Calculated properties

At the DFT-HSE06 level, LaEuPo2 [#123] (remark: doubtful) shows an energy of mixing from EuPo and LaPo in the Fm-3m structure of 8.079 meV/atom.